Calculated properties

Task: estimate the r2SCAN+rVV10 result for the bilayer with ZrS2 below and PtSSe above, AbC BaC stacking, PtSSe layered Se-Pt-S from the bottom (stacking notation starts at the bottom, capitals mark anions, common in-plane lattice imposed on the layers) (remark: not checked against measurements).
Answer: energy relative to AbC AcB stacking 17.33 meV per unit cell, interlayer spacing between the facing atomic planes 3.151 Å, electrostatic potential step (vacuum above minus below) -795.5 mV, interlayer shear mode of rigid layers 13.0 cm-1, interlayer breathing mode of rigid layers 31.0 cm-1 and electron transfer from the lower layer to the upper 1.34 ×10¹² cm⁻²